A vacancy of Si in zinc-blende SiGe (space group F-43m) (an ordered alloy, charge -2, spin 1, about C3v symmetry, nucleus: Ge with 3 Si at 2.41 to 2.44 Å, with the most spin, mean of 3 alike) was studied in HSE06 (remark: the ground state is unsure; the isotropic part lacks core polarization), where its isotropic ⁷³Ge hyperfine coupling a equals -111 MHz and its axial ⁷³Ge hyperfine coupling b (A∥ = a + 2b) equals -6.50 MHz.